DFT results

Formula; Theory; Result; experimental value
AlAs/ZnSe interface on a (110) GaAs substrate; HSE06 + SOC; "valence band offset Ev(AlAs) − Ev(ZnSe) 0.528 eV; calculated band gap of AlAs 1.97 eV; calculated band gap of ZnSe 2.32 eV"; the interface of AlAs with ZnSe: valence band offset = 0.2 eV (in size, (001) face, Se-rich interface)
XeF3 (010)/NbRuSb (100) heterojunction; r²SCAN+rVV10 with HSE06 band edges; "valence band offset Ev(XeF3) − Ev(NbRuSb) -2.24 eV; conduction band offset Ec(XeF3) − Ec(NbRuSb) 0.993 eV"; -